Computed values

Within r2SCAN with semicore states, an In atom (bonded to 6 O at 2.13 to 2.28 Å) in amorphous In-Ga-Zn oxide (In:Ga:Zn = 4:2:3) (defect-free, quenched sample 4) (remark: such values missed their lab check, which had only other elements; a learned potential made the glass) is found to have a quadrupole coupling C_Q of ¹¹⁵In of -146 MHz.